{"compound": "Sn6Se5", "space_group": "C2/m", "method": "HSE06", "calculated energy gap [eV]": 0.0}
{"compound": "Ir3Si2", "space_group": "P-3m1, trigonal", "system": "+1% biaxial strain in the (0001) plane", "method": "HSE06", "calculated energy gap [eV]": 0.0}
{"compound": "NbInF3", "space_group": "Pm-3m", "system": "on the lattice of VInF3", "method": "GGA-PBEsol", "remark": "doubtful: a missing or small moment may come from starting with too little spin, or none", "calculated energy gap [eV]": 0.0}
{"compound": "Ni2N", "space_group": "Pbcn, orthorhombic", "method": "HSE03", "calculated energy gap [eV]": 0.0}